Simulation summary

Task: estimate the B3LYP result for the (11-20) surface of InGaAsSb [P3m1] (4.3 Å film).
Answer: EA 3.19 eV

Experimentally, bulk InP (zincblende, F-43m) has a band gap of 1.34 eV (298 K, direct).
Q: What does PBE give for an InP(110) slab (d_slab = 6.3 Å)?
A: The calculated VBM–CBM gap is 0.73 eV.

Task: estimate the PBE result for a hafnium-on-titanium substitution (site 1 of 3) in Al2Ti5C3 MAX phase (1 of 20 replaced) (remark: doubtful: it includes the strain energy of another functional's geometry).
Answer: ΔE_sub 0.33 eV

Q: What does PET-OMat-S (machine-learned potential) give for Ge4Si3C [R3m]?
A: The V/N is 19.3 Å3/atom.

Task: estimate the SCAN result for the neutral nickel vacancy in NiCu7 [Fm-3m, No. 225] (cell size N_atoms = 32).
Answer: average DOS within approximately ±0.4 eV of the Fermi level 0.363 states/eV per atom

Q: What does r2SCAN give for the neutral scandium vacancy in InScO3 [R-3, No. 148] (cell size N_atoms = 40)?
A: The net spin magnetic moment per cell is 2.999 Bohr magnetons and the maximum spin magnetic moment on a single atom is 0.580 Bohr magnetons.

Task: estimate the PBEsol result for CdZn3Be2Te6 [P1, No. 1].
Answer: B_0 51 GPa

Task: estimate the PBE+D3(BJ) result for TaNbS3Se [Pm, No. 6].
Answer: ΔH_f -1.08 eV/atom

Q: What does PBE give for a (10-10)-oriented film of GaN (thickness t ≈ 14 Å)?
A: The IP is 5.73 eV.

Task: estimate the PBE result for ZrHf2N2 [P2/m, No. 10].
Answer: ΔH_f -1.58 eV/atom

Task: estimate the TPSS result for a sulfur-on-iodine substitution in a sheet of TlLuPI (25% S doping) (remark: doubtful).
Answer: net spin magnetic moment per cell 0.000 Bohr magnetons and maximum spin magnetic moment on a single atom 0.000 Bohr magnetons

Q: What does WC give for a neutral Ba vacancy in Ba2LaTaO6 [R-3] (40-atom cell, from the pure elements) (remark: doubtful: it includes the strain energy of another functional's geometry)?
A: The ΔE_f is 8.48 eV.

Q: What does PBEsol give for a lead-on-lanthanum substitution in LaAuO2 [P63/mmc, No. 194] (1 of 8 replaced)?
A: The ΔE_sub is 6.90 eV.

Task: estimate the PBEsol result for Ta2HfC3 [I4/mmm, No. 139].
Answer: V/N 11.3 Å3/atom

Q: What does HSE06@PBE give for a zinc-blende SiGe(110) slab (d_slab = 15.9 Å, hydrogen termination)?
A: The calculated E_g^dir is 1.556 eV.

Q: What does LDA give for a MoW2(10-10) slab [P-3m1, No. 164] (d_slab = 15.4 Å)?
A: The electron work function is 4.59 eV.

Experimentally, undoped CdTe (phase not stated) has a band gap of 1.5 eV (bulk crystal).
Q: What does PBEsol give for Sb substituting for Te in CdTe [Imm2] (under +1% of biaxial strain in the (110) plane, 1 in 16)?
A: The calculated widest gap in the density of states around E_F is 0.457 eV and the calculated energy gap between occupied and unoccupied states is 0.000 eV.

Q: What does optB88-vdW give for the (010) surface of PtNiCu2 [C2/m] (3.9 Å film) (remark: doubtful: it includes the strain energy of another functional's geometry)?
A: The surface energy per unit area is 2.30 J/m^2.

Q: What does PBE give for an oxygen-on-phosphorus substitution (next to 6 Ti) in WTiCP [P-6m2, No. 187] (1 of 8 replaced)?
A: The unit cell dimension a is 3.181 Å, the c-axis lattice parameter is 11.28 Å, the average bond length at the dopant site (6 nearest neighbors) is 2.410 Å and the lattice volume change on a per-atom basis is -1.663 %.

Q: What does PBE+D3 give for luzonite-type In3GaAs4 [P-43m]?
A: The ΔH_f is -0.26 eV/atom.

Task: estimate the MACE-MPA-0 (machine-learned potential) result for a neutral hydrogen interstitial in AlAgLi2N2 [Pmn21, No. 31] (24-atom simulation cell, with respect to the elemental phases).
Answer: ΔE_f -0.50 eV

Task: estimate the LDA result for a 2D sheet of MoSeS [C2/m, No. 12] (2L).
Answer: harmonic mean of the directional hole effective masses 1.081 m_e

Q: What does r2SCAN give for Ti2SrPbO6 [P4/mmm, No. 123]?
A: The unit cell dimension a is 3.926 Å, the c-axis lattice parameter is 7.857 Å, the density is 6.672 g/cm3, the mean nearest-neighbour distance is 2.121 Å and the average bond length from Pb to its 12 closest atoms is 2.794 Å.

Experiment gives bulk SiO2 (phase not stated) a band gap of 9.0 eV (300 K).
Q: What does LDA give for the (001) surface of alpha-cristobalite SiO2 [P41212] (12.4 Å film)?
A: The calculated VBM–CBM gap is 3.58 eV.